Relaxed structures from a DFT study of interstitial O near the interface of SiO2 on Si(111)

They can include metastable forms and reference structures, such as a clean host or a free molecule. Learned potentials proposed many of the starting structures, and made any amorphous part.

A periodic cell (H6O86Si182), relaxed in r2SCAN:
274
Lattice="11.5491 0 0 0 13.3358 0 -0.2515 0.7446 30.4363" pbc="T T T"
Si 9.54 3.624 0.537
Si 7.612 0.188 0.612
Si 1.842 10.305 0.634
Si 9.593 10.271 0.633
Si 11.438 0.293 0.681
Si 1.951 3.453 0.724
Si 0.032 6.903 0.702
Si 3.737 6.933 0.703
Si 5.606 10.346 0.658
Si 3.777 0.392 0.764
Si 5.665 3.592 0.772
Si 7.61 6.855 0.81
Si 7.639 2.446 1.332
Si 7.592 9.177 1.294
Si 11.454 2.514 1.429
Si 9.609 5.811 1.442
Si 3.725 9.171 1.438
Si 11.506 9.151 1.43
Si 1.846 12.527 1.42
Si 1.889 5.719 1.472
Si 5.647 5.813 1.526
Si 5.671 12.529 1.492
Si 9.543 12.475 1.459
Si 3.817 2.503 1.734
Si 7.643 2.436 3.713
Si 7.618 9.173 3.692
Si 11.471 2.497 3.807
Si 1.871 5.776 3.835
Si 9.592 5.802 3.791
Si 3.733 9.176 3.775
Si 11.501 9.157 3.777
Si 1.848 12.502 3.801
Si 5.689 12.502 3.848
Si 9.552 12.481 3.817
Si 5.675 5.818 3.852
Si 3.793 2.49 4.025
Si 7.639 4.659 4.476
Si 5.668 8.085 4.486
Si 9.558 8.06 4.496
Si 1.825 1.367 4.649
Si 9.552 1.372 4.597
Si 11.486 4.699 4.633
Si 1.849 8.018 4.597
Si 3.76 11.382 4.62
Si 7.621 11.365 4.583
Si 11.478 11.371 4.6
Si 5.744 1.371 4.666
Si 3.78 4.723 4.708
Si 7.649 4.651 6.808
Si 5.665 8.091 6.811
Si 9.593 8.064 6.851
Si 1.839 1.359 7.011
Si 5.736 1.378 7.019
Si 9.556 1.379 6.969
Si -0.057 4.705 6.984
Si 3.79 4.717 7.039
Si 1.868 8.023 6.969
Si 3.782 11.372 6.992
Si 7.635 11.365 6.952
Si 11.473 11.365 6.969
Si 7.612 6.927 7.347
Si 9.55 3.613 7.741
Si 11.473 6.933 7.75
Si 7.647 0.244 7.771
Si 11.458 0.245 7.784
Si 3.788 0.265 7.784
Si 1.856 3.591 7.785
Si 5.743 3.622 7.762
Si 3.817 6.945 7.767
Si 1.846 10.247 7.755
Si 9.545 10.247 7.762
Si 5.721 10.253 7.759
O 7.436 6.894 8.951
Si 1.861 3.597 10.135
Si 5.754 3.62 10.127
Si 9.548 3.616 10.108
Si -0.062 6.938 10.128
Si 3.82 6.934 10.138
Si 1.844 10.243 10.115
Si 5.725 10.245 10.138
Si 9.558 10.248 10.148
Si 7.641 13.575 10.127
Si 11.457 13.583 10.149
Si 3.791 0.266 10.157
Si 7.616 6.928 10.555
Si -0.087 2.49 10.889
Si 3.815 2.521 10.896
Si 7.655 2.463 10.902
Si 1.878 5.823 10.913
Si 3.779 9.154 10.9
Si 1.847 12.462 10.893
Si 5.718 12.47 10.938
Si 9.615 5.806 11.002
Si -0.076 9.141 10.962
Si 9.534 12.469 10.971
Si 5.648 5.775 11.091
Si 7.645 9.213 11.062
Si -0.075 2.486 13.242
Si 3.772 9.152 13.244
Si 1.838 12.441 13.242
Si 3.821 2.542 13.254
Si 7.671 2.458 13.254
Si 1.886 5.813 13.292
Si 9.614 5.815 13.33
Si -0.09 9.129 13.344
Si 5.715 12.481 13.315
Si 5.657 5.772 13.414
Si 7.645 9.202 13.397
Si 9.509 12.482 13.356
Si 1.89 1.367 13.863
Si 5.72 1.399 14.035
Si 7.671 4.683 13.986
Si 5.694 8.046 14.013
Si 3.773 11.357 14.047
Si 9.581 1.384 14.136
Si -0.026 4.687 14.083
Si 1.874 8.031 14.076
Si -0.112 11.369 14.087
Si 9.526 8.015 14.184
Si 3.74 4.705 14.267
Si 7.593 11.385 14.269
Si 1.93 1.348 16.151
Si 7.705 4.649 16.294
Si 5.693 8.046 16.326
Si 5.717 1.409 16.379
Si 0 4.706 16.424
Si 1.889 8.033 16.433
Si 3.744 11.344 16.397
Si 11.383 11.36 16.447
Si 9.61 1.405 16.533
Si 9.487 7.945 16.573
Si 3.767 4.722 16.702
Si 7.552 11.347 16.685
Si 1.772 10.271 17.123
Si 0.07 13.617 17.092
Si 3.8 13.584 17.053
Si 1.819 3.443 17.207
Si 5.808 3.63 17.192
Si 7.456 6.786 17.196
Si -0.028 6.927 17.207
Si 7.608 13.659 17.215
Si 9.629 3.671 17.277
Si 5.553 10.163 17.329
Si 9.504 10.165 17.345
Si 3.849 7.047 17.356
H 3.757 13.624 18.533
O 6.924 6.456 18.748
O 0.534 13.779 18.678
O 7.416 0.578 18.837
O 1.526 2.982 18.779
O 6.169 3.847 18.799
O 1.658 10.302 18.756
O 9.746 3.895 18.919
O 5.217 9.863 18.94
O 4.115 7.446 18.961
O 9.593 9.944 18.993
Si 0.164 6.827 19.535
Si 1.19 1.616 19.585
Si 6.575 5.154 19.68
H 1.197 5.84 19.927
Si 4.516 8.732 19.901
O 7.974 11.672 20.046
O 10.239 6.287 20.057
Si 9.533 4.825 20.242
O 0.589 8.291 20.151
Si 1.601 9.568 20.186
Si 8.027 13.278 20.175
O 2.531 1.065 20.295
Si 8.9 10.39 20.384
O 9.54 13.784 20.372
O 7.939 4.888 20.506
O 3.124 9.197 20.582
O 5.306 5.361 20.674
O 0.121 1.912 20.753
O 7.978 9.246 21.049
O 5.523 8.482 21.166
O 1.086 10.663 21.246
O 7.204 13.743 21.45
Si 10.627 0.905 21.469
O 4.776 1.388 21.541
O 10.015 10.766 21.47
O 10.181 4.186 21.557
Si 3.178 1.454 21.714
Si -0.141 11.311 22.05
O -0.151 12.923 21.985
O 2.726 2.953 22.146
Si 6.708 9.172 22.053
Si 5.183 5.52 22.279
Si 6.029 0.874 22.409
O 1.361 6.799 22.596
O 6.302 10.651 22.577
O 9.992 1.798 22.669
O 6.63 6.118 22.663
O 3.924 6.447 22.738
Si 10.447 3.351 22.899
O 2.669 13.766 22.869
H 0.586 7.219 22.975
O 5.114 4.117 23.081
O 0.438 3.388 23.291
O 5.552 12.998 23.336
O 6.615 2.021 23.366
Si 2.008 3.378 23.544
O 7.098 8.429 23.461
Si 2.546 6.339 23.604
O -0.021 10.85 23.579
Si 6.034 11.57 23.876
Si 7.017 6.907 24.004
Si 5.998 3.281 24.14
O 9.711 4.039 24.146
O 2.457 4.807 24.081
Si 2.292 0.702 24.43
O 8.419 6.348 24.623
O 2.389 2.292 24.679
O 0.766 13.612 24.692
O 7.226 4.076 24.79
O 4.824 11.026 24.792
O 7.343 11.742 24.828
O 2.3 10.872 24.929
H 9.878 13.066 24.861
O 5.784 6.615 25.037
O 2.388 7.161 24.999
Si 0.717 10.585 24.976
Si 8.641 4.785 25.063
O 0.575 9.021 25.296
O 5.043 2.84 25.363
O 3.322 13.232 25.377
Si 3.551 11.641 25.577
Si 11.117 13.062 25.634
Si 1.481 7.942 26.083
O 0.035 11.558 26.073
Si 7.546 11.973 26.421
O 9.07 4.672 26.617
Si 5.733 6.27 26.625
O 7.517 13.543 26.8
Si 5.097 3.251 26.926
O 0.362 7.122 26.945
O 8.951 11.296 26.866
O 10.928 13.979 26.94
O 5.806 4.709 27.027
O 7.043 7.045 27.127
O 2.485 8.612 27.166
O 6.373 11.24 27.229
O 3.763 11.408 27.166
O 4.365 6.803 27.261
O 3.634 3.318 27.581
O 5.922 2.126 27.73
O 8.488 2.409 27.799
O 10.934 3.167 27.777
O 10.645 9.371 27.774
Si 7.309 1.339 27.937
O 1.561 1.771 27.895
Si 9.416 3.716 27.877
Si -0.039 1.672 28.025
Si 3.761 8.085 28.012
Si 5.032 10.827 27.989
O 9.477 7.052 28.065
Si 10.919 7.782 28.052
O 4.905 9.219 28.064
Si 9.327 10.278 28.064
O 8.085 9.243 28.242
Si 7.98 7.631 28.269
Si 2.684 2.629 28.678
O 9.225 4.444 29.314
O 9.491 11.13 29.424
O 7.329 14.019 29.412
O 11.083 1.101 29.474
O 0.029 7.603 29.508
O 3.338 7.662 29.5
O 5.094 11.395 29.49
O 3.509 1.569 29.598
O 1.976 3.805 29.565
O 7.279 7.21 29.645
H 1.589 11.049 29.578
H 5.231 4.343 29.73

A periodic cell (H6O86Si182), relaxed in HSE06:
274
Lattice="11.5491 0 0 0 13.3358 0 -0.2515 0.7446 30.4363" pbc="T T T"
Si 9.545 3.618 0.543
Si 7.608 0.195 0.628
Si 11.444 0.292 0.697
Si 1.956 3.456 0.746
Si 0.031 6.906 0.711
Si 3.742 6.934 0.711
Si 1.842 10.309 0.662
Si 5.601 10.345 0.67
Si 9.591 10.268 0.65
Si 3.778 0.397 0.789
Si 5.67 3.594 0.802
Si 7.614 6.858 0.83
Si 7.59 9.18 1.314
Si 7.644 2.448 1.354
Si 11.457 2.514 1.444
Si 11.507 9.152 1.447
Si 1.848 12.529 1.444
Si 1.891 5.724 1.478
Si 5.65 5.816 1.542
Si 9.612 5.806 1.451
Si 3.725 9.17 1.456
Si 5.671 12.527 1.503
Si 9.543 12.477 1.466
Si 3.82 2.506 1.756
Si 7.645 2.437 3.728
Si 7.616 9.175 3.707
Si 11.471 2.498 3.819
Si 1.871 5.779 3.84
Si 9.593 5.8 3.799
Si 3.733 9.176 3.791
Si 11.502 9.158 3.79
Si 1.848 12.503 3.818
Si 9.551 12.483 3.823
Si 5.675 5.821 3.866
Si 5.688 12.502 3.857
Si 3.792 2.492 4.044
Si 7.639 4.66 4.483
Si 5.669 8.086 4.502
Si 9.558 8.059 4.5
Si 9.554 1.372 4.607
Si 11.488 4.7 4.639
Si 1.849 8.018 4.607
Si 3.76 11.383 4.631
Si 7.621 11.367 4.592
Si 11.476 11.373 4.608
Si 1.824 1.369 4.662
Si 5.744 1.371 4.673
Si 3.779 4.726 4.716
Si 7.647 4.652 6.81
Si 5.664 8.092 6.825
Si 9.592 8.066 6.851
Si 1.837 1.361 7.018
Si 5.734 1.378 7.024
Si 9.555 1.379 6.975
Si -0.059 4.707 6.988
Si 3.787 4.72 7.043
Si 1.865 8.024 6.974
Si 3.78 11.374 6.998
Si 7.634 11.367 6.957
Si 11.471 11.367 6.973
Si 7.613 6.927 7.349
Si 9.548 3.614 7.743
Si 7.646 0.245 7.774
Si 11.457 0.247 7.788
Si 3.785 0.266 7.786
Si 1.854 3.593 7.787
Si 5.741 3.622 7.76
Si 3.812 6.947 7.77
Si 11.47 6.934 7.752
Si 1.842 10.249 7.756
Si 9.544 10.248 7.762
Si 5.718 10.257 7.763
O 7.467 6.882 8.952
Si 11.454 0.248 10.149
Si 1.858 3.598 10.134
Si 5.751 3.62 10.122
Si 9.545 3.618 10.107
Si -0.066 6.939 10.127
Si 3.814 6.935 10.136
Si 1.839 10.244 10.112
Si 5.721 10.249 10.138
Si 9.555 10.25 10.144
Si 7.638 13.576 10.126
Si 3.787 0.267 10.156
Si 7.616 6.927 10.555
Si -0.09 2.491 10.883
Si 3.813 2.522 10.891
Si 7.651 2.465 10.896
Si 1.874 5.824 10.908
Si 3.774 9.156 10.893
Si 1.844 12.463 10.889
Si 5.714 12.474 10.933
Si 9.614 5.806 11.006
Si -0.08 9.142 10.958
Si 9.531 12.469 10.965
Si 5.645 5.776 11.081
Si 7.642 9.214 11.054
Si -0.079 2.487 13.231
Si 3.819 2.544 13.245
Si 7.667 2.459 13.245
Si 3.767 9.152 13.234
Si 1.834 12.442 13.235
Si 1.882 5.814 13.283
Si 9.613 5.814 13.33
Si -0.095 9.13 13.337
Si 5.71 12.484 13.306
Si 9.505 12.482 13.345
Si 5.652 5.771 13.402
Si 7.642 9.201 13.386
Si 1.887 1.369 13.846
Si 5.717 1.402 14.028
Si 7.666 4.684 13.974
Si 5.69 8.046 13.995
Si 3.77 11.358 14.035
Si 9.578 1.385 14.121
Si -0.027 4.686 14.075
Si 1.87 8.031 14.064
Si -0.116 11.37 14.077
Si 9.523 8.016 14.178
Si 7.588 11.386 14.249
Si 3.735 4.707 14.254
Si 1.929 1.351 16.132
Si 7.698 4.649 16.281
Si 5.688 8.047 16.306
Si 5.715 1.411 16.372
Si -0.003 4.705 16.412
Si 1.882 8.033 16.416
Si 3.737 11.344 16.381
Si 11.375 11.362 16.433
Si 9.608 1.406 16.513
Si 9.481 7.947 16.564
Si 3.761 4.726 16.682
Si 7.543 11.348 16.657
Si 3.796 13.585 17.034
Si 1.765 10.271 17.104
Si 0.07 13.621 17.07
Si 1.819 3.442 17.193
Si 5.799 3.636 17.18
Si 7.449 6.785 17.178
Si -0.033 6.925 17.193
Si 7.609 13.656 17.196
Si 9.623 3.672 17.257
Si 3.846 7.052 17.337
Si 5.549 10.163 17.306
Si 9.49 10.171 17.329
H 3.746 13.625 18.512
O 6.912 6.456 18.726
O 1.653 10.294 18.735
O 0.538 13.785 18.652
O 7.43 0.56 18.817
O 1.532 2.977 18.763
O 6.147 3.861 18.785
O 9.737 3.898 18.895
O 4.117 7.454 18.937
O 5.224 9.862 18.915
O 9.561 9.968 18.976
Si 0.173 6.819 19.52
Si 1.196 1.612 19.566
Si 6.567 5.161 19.665
H 1.213 5.838 19.904
Si 4.524 8.736 19.878
O 10.259 6.269 20.05
O 0.603 8.283 20.127
O 7.967 11.683 20.084
Si 9.529 4.818 20.223
Si 1.607 9.563 20.163
Si 8.026 13.289 20.172
O 2.536 1.064 20.278
Si 8.893 10.395 20.382
O 9.54 13.786 20.364
O 7.937 4.9 20.476
O 3.132 9.204 20.553
O 0.129 1.893 20.738
O 5.312 5.364 20.677
O 7.976 9.247 21.043
O 5.525 8.49 21.148
O 1.091 10.653 21.224
O 7.202 13.798 21.425
Si 10.635 0.891 21.455
O 4.766 1.383 21.546
O 10.15 4.16 21.539
O 10.026 10.74 21.457
Si 3.17 1.449 21.704
Si 6.711 9.157 22.049
Si -0.135 11.293 22.034
O -0.158 12.902 21.966
O 2.716 2.944 22.136
Si 5.187 5.507 22.283
Si 6.024 0.873 22.404
O 1.376 6.803 22.594
O 6.305 10.621 22.603
O 10.009 1.781 22.66
O 6.634 6.093 22.673
O 3.935 6.434 22.755
Si 10.437 3.34 22.882
O 2.654 13.763 22.856
H 0.604 7.224 22.971
O 5.119 4.103 23.078
O 0.428 3.409 23.264
O 5.568 12.971 23.302
O 6.588 2 23.394
O 7.117 8.401 23.442
Si 1.993 3.374 23.526
Si 2.549 6.33 23.607
O -0.002 10.831 23.559
Si 6.036 11.559 23.883
Si 7.031 6.889 24.004
O 9.698 4.013 24.132
O 2.449 4.797 24.068
Si 5.989 3.275 24.151
Si 2.279 0.697 24.414
O 8.426 6.323 24.625
O 2.361 2.286 24.66
O 0.762 13.594 24.687
O 7.224 4.059 24.798
O 4.819 11.036 24.798
O 7.332 11.745 24.847
O 2.298 10.873 24.942
H 9.87 13.091 24.888
O 5.804 6.622 25.047
O 2.373 7.138 25.006
Si 0.719 10.575 24.966
Si 8.643 4.76 25.063
O 0.583 9.012 25.289
O 5.025 2.862 25.376
O 3.316 13.236 25.358
Si 3.546 11.651 25.578
Si 11.121 13.055 25.642
Si 1.472 7.929 26.085
O 0.018 11.541 26.053
Si 7.534 11.971 26.439
O 9.085 4.644 26.613
Si 5.739 6.278 26.631
O 7.505 13.537 26.824
Si 5.097 3.265 26.937
O 8.937 11.298 26.887
O 5.803 4.72 27.036
O 0.346 7.125 26.95
O 10.973 13.956 26.961
O 7.042 7.046 27.149
O 2.471 8.59 27.174
O 6.362 11.24 27.243
O 3.759 11.434 27.169
O 4.369 6.812 27.259
O 3.646 3.33 27.613
O 5.931 2.139 27.726
O 8.497 2.395 27.803
O 10.94 3.147 27.782
O 10.633 9.371 27.78
Si 7.306 1.343 27.949
O 1.578 1.783 27.919
Si 9.426 3.697 27.881
Si -0.019 1.662 28.042
Si 3.755 8.084 28.015
Si 5.017 10.835 27.996
O 9.473 7.053 28.078
Si 10.911 7.785 28.061
O 4.88 9.232 28.053
Si 9.318 10.276 28.077
Si 7.979 7.633 28.285
O 8.081 9.242 28.253
Si 2.694 2.64 28.705
O 9.235 4.419 29.321
O 9.488 11.113 29.443
O 7.316 14.045 29.431
O 11.108 1.098 29.492
O 0.016 7.614 29.518
O 3.357 7.665 29.509
O 5.084 11.38 29.503
O 3.509 1.579 29.628
O 1.985 3.813 29.59
H 1.591 11.059 29.607
O 7.288 7.221 29.666
H 5.242 4.341 29.762

A periodic cell (H6O86Si182, charge +1, net moment 1 μB), relaxed in HSE06:
274
Lattice="11.5491 0 0 0 13.3358 0 -0.2515 0.7446 30.4363" pbc="T T T"
Si 9.544 3.617 0.536
Si 7.607 0.193 0.621
Si 9.591 10.268 0.642
Si 11.443 0.292 0.688
Si 1.956 3.453 0.737
Si 0.031 6.904 0.704
Si 3.741 6.932 0.702
Si 1.84 10.307 0.654
Si 5.598 10.346 0.662
Si 3.775 0.397 0.781
Si 5.671 3.594 0.795
Si 7.615 6.857 0.824
Si 7.592 9.181 1.312
Si 7.648 2.448 1.351
Si 11.461 2.514 1.442
Si 11.51 9.151 1.445
Si 1.85 12.528 1.441
Si 1.896 5.722 1.477
Si 5.653 5.817 1.539
Si 9.617 5.806 1.45
Si 3.726 9.17 1.451
Si 5.673 12.529 1.502
Si 9.546 12.477 1.463
Si 3.827 2.508 1.752
Si 7.643 2.435 3.722
Si 7.615 9.174 3.702
Si 11.469 2.497 3.813
Si 1.869 5.778 3.836
Si 9.591 5.799 3.795
Si 3.731 9.175 3.784
Si 11.499 9.156 3.785
Si 1.846 12.502 3.813
Si 9.549 12.482 3.818
Si 5.674 5.821 3.861
Si 5.686 12.501 3.853
Si 3.79 2.491 4.037
Si 7.641 4.659 4.482
Si 5.67 8.089 4.5
Si 9.558 8.06 4.503
Si 9.556 1.372 4.606
Si 11.49 4.7 4.639
Si 1.85 8.018 4.606
Si 3.761 11.383 4.629
Si 7.623 11.368 4.591
Si 11.478 11.372 4.607
Si 1.825 1.369 4.661
Si 5.747 1.371 4.672
Si 3.781 4.728 4.716
Si 7.646 4.651 6.807
Si 5.663 8.092 6.821
Si 9.59 8.065 6.852
Si 1.835 1.361 7.016
Si 5.732 1.378 7.021
Si 9.554 1.378 6.973
Si 3.786 4.719 7.041
Si 11.489 4.706 6.986
Si 1.864 8.023 6.972
Si 3.778 11.373 6.995
Si 7.632 11.366 6.955
Si 11.469 11.366 6.97
Si 7.612 6.926 7.351
Si 9.55 3.614 7.744
Si 7.648 0.245 7.774
Si 11.458 0.246 7.789
Si 3.787 0.266 7.787
Si 1.856 3.594 7.789
Si 5.744 3.623 7.762
Si 3.815 6.948 7.771
Si 11.472 6.935 7.753
Si 1.844 10.249 7.757
Si 9.546 10.249 7.763
Si 5.72 10.258 7.764
O 7.449 6.875 8.952
Si 11.453 0.247 10.148
Si 1.857 3.598 10.134
Si 5.75 3.62 10.122
Si 9.544 3.617 10.106
Si -0.066 6.938 10.126
Si 3.815 6.934 10.135
Si 1.837 10.242 10.112
Si 5.719 10.248 10.136
Si 9.554 10.25 10.143
Si 7.636 13.575 10.125
Si 3.785 0.267 10.155
Si 7.614 6.926 10.554
Si -0.088 2.491 10.886
Si 3.815 2.524 10.893
Si 7.653 2.465 10.9
Si 1.877 5.825 10.911
Si 3.776 9.157 10.896
Si 1.846 12.463 10.892
Si 5.715 12.474 10.937
Si 9.616 5.807 11.006
Si -0.079 9.143 10.961
Si 9.533 12.47 10.969
Si 5.646 5.776 11.088
Si 7.644 9.214 11.054
Si -0.081 2.486 13.232
Si 3.817 2.544 13.246
Si 7.665 2.457 13.246
Si 3.766 9.152 13.235
Si 1.832 12.441 13.237
Si 1.881 5.813 13.283
Si 9.612 5.814 13.328
Si -0.098 9.128 13.338
Si 5.709 12.483 13.307
Si 9.502 12.482 13.347
Si 5.649 5.769 13.406
Si 7.641 9.201 13.385
Si 1.889 1.369 13.851
Si 5.719 1.402 14.035
Si 7.669 4.684 13.979
Si 5.692 8.047 14
Si 3.771 11.358 14.04
Si 9.58 1.385 14.128
Si -0.025 4.686 14.078
Si 1.872 8.031 14.07
Si -0.114 11.37 14.083
Si 9.524 8.016 14.182
Si 3.736 4.707 14.263
Si 7.59 11.385 14.256
Si 1.928 1.349 16.136
Si 7.696 4.646 16.282
Si 5.686 8.045 16.308
Si 5.711 1.41 16.376
Si -0.004 4.707 16.413
Si 1.877 8.031 16.419
Si 3.734 11.343 16.383
Si 11.371 11.36 16.437
Si 9.605 1.406 16.517
Si 9.48 7.943 16.567
Si 3.757 4.725 16.687
Si 7.541 11.348 16.661
Si 3.796 13.584 17.042
Si 1.766 10.271 17.111
Si 0.073 13.62 17.077
Si 1.817 3.442 17.2
Si 5.801 3.636 17.187
Si 7.45 6.784 17.185
Si -0.032 6.925 17.203
Si 7.609 13.657 17.204
Si 9.627 3.675 17.266
Si 3.847 7.054 17.344
Si 5.55 10.163 17.314
Si 9.491 10.168 17.336
H 3.745 13.623 18.521
O 6.913 6.454 18.727
O 1.654 10.294 18.738
O 0.541 13.785 18.654
O 7.427 0.562 18.82
O 1.526 2.978 18.765
O 6.15 3.861 18.787
O 9.739 3.901 18.899
O 4.118 7.455 18.94
O 5.222 9.862 18.917
O 9.563 9.961 18.976
Si 0.175 6.821 19.534
Si 1.194 1.613 19.574
Si 6.568 5.161 19.673
H 1.215 5.84 19.913
Si 4.523 8.737 19.887
O 10.258 6.271 20.052
O 0.601 8.287 20.131
O 7.972 11.681 20.069
Si 9.531 4.82 20.231
Si 1.606 9.567 20.171
Si 8.026 13.286 20.175
O 2.538 1.067 20.278
Si 8.893 10.393 20.384
O 9.539 13.788 20.363
O 7.939 4.899 20.479
O 3.131 9.204 20.556
O 0.125 1.894 20.739
O 5.311 5.365 20.678
O 7.974 9.248 21.042
O 5.526 8.49 21.15
O 1.09 10.66 21.225
O 7.199 13.784 21.429
Si 10.63 0.894 21.459
O 4.768 1.38 21.543
O 10.156 4.163 21.543
O 10.026 10.742 21.455
Si 3.173 1.449 21.706
Si -0.137 11.296 22.037
O -0.162 12.906 21.97
O 2.719 2.946 22.134
Si 6.712 9.16 22.052
Si 5.187 5.51 22.286
Si 6.024 0.87 22.405
O 1.377 6.806 22.587
O 6.304 10.624 22.6
O 10.002 1.785 22.66
O 6.635 6.098 22.671
O 3.935 6.438 22.753
Si 10.44 3.34 22.887
O 2.655 13.764 22.855
H 0.604 7.223 22.967
O 5.119 4.105 23.079
O 0.431 3.397 23.264
O 5.565 12.974 23.309
O 6.592 2.002 23.387
O 7.118 8.404 23.443
Si 1.997 3.374 23.526
Si 2.547 6.333 23.603
O -0.005 10.832 23.561
Si 6.033 11.559 23.883
Si 7.032 6.892 24.003
Si 5.993 3.275 24.147
O 9.706 4.019 24.137
O 2.447 4.8 24.064
Si 2.281 0.699 24.414
O 8.427 6.326 24.626
O 2.369 2.287 24.66
O 0.762 13.6 24.686
O 7.228 4.06 24.794
O 4.818 11.033 24.799
O 7.332 11.742 24.846
O 2.296 10.871 24.941
H 9.868 13.093 24.884
O 5.804 6.622 25.044
O 2.371 7.143 25.001
Si 0.717 10.576 24.967
Si 8.644 4.763 25.061
O 0.577 9.014 25.293
O 5.032 2.859 25.374
O 3.314 13.235 25.359
Si 3.544 11.649 25.576
Si 11.119 13.058 25.636
Si 1.471 7.93 26.081
O 0.018 11.545 26.053
Si 7.534 11.969 26.436
O 9.08 4.645 26.614
Si 5.739 6.278 26.628
O 7.505 13.535 26.823
Si 5.101 3.265 26.933
O 0.348 7.123 26.949
O 8.937 11.296 26.886
O 5.806 4.721 27.035
O 10.967 13.958 26.957
O 7.04 7.049 27.148
O 2.47 8.591 27.172
O 6.364 11.237 27.245
O 3.758 11.431 27.168
O 4.369 6.811 27.258
O 3.649 3.33 27.609
O 5.932 2.142 27.729
O 8.5 2.392 27.809
O 10.941 3.151 27.783
O 10.635 9.37 27.782
Si 7.307 1.342 27.944
O 1.577 1.782 27.915
Si 9.426 3.698 27.877
Si -0.02 1.663 28.033
Si 3.754 8.083 28.01
Si 5.016 10.834 27.991
O 9.473 7.051 28.077
Si 10.911 7.784 28.055
O 4.878 9.231 28.062
Si 9.32 10.275 28.074
Si 7.98 7.633 28.281
O 8.083 9.242 28.261
Si 2.694 2.639 28.695
O 9.237 4.42 29.32
O 9.492 11.114 29.441
O 7.315 14.042 29.428
O 11.108 1.099 29.488
O 0.016 7.611 29.516
O 3.352 7.661 29.505
O 5.083 11.384 29.5
O 3.508 1.579 29.624
O 1.987 3.811 29.587
H 1.586 11.059 29.6
O 7.292 7.216 29.665
H 5.243 4.341 29.755
